DFT results

MS-B86bl predicts that TaIrCoAl (space group No. 99) has a calculated band gap of 0.00 eV.
PBEsol+D3 gives BaZn2O3 (space group No. 71) an electron effective mass of 0.29 electron masses.